Computed values

Task: estimate the r2SCAN-D4//ωB97X-D3(BJ) result for gaseous GeCl3(NH2) (name: aminotrichlorogermane) (remark: not checked against measurements).
Answer: vertical ionization potential 10.36 eV, adiabatic ionization energy 9.69 eV, AEA 1.61 eV and E(neutral) − E(anion) at the anion's equilibrium geometry 3.35 eV

Q: What does r2SCAN-D4//ωB97X-D3(BJ) give for the gas-phase dissociative electron attachment e⁻ + AlCl(NCO) → AlCl + NCO⁻ (remark: not checked against measurements)?
A: The thermodynamic threshold (T = 0 K) is 0.04 eV.